First-principles data

compound, symmetry, functional, formation enthalpy [eV per atom]
double perovskite Ba2MgWO6, Fm-3m, r2SCANh, -3.00
tetragonal Al8Cr4Ho, "I4/mmm, #139", r2SCAN, -0.30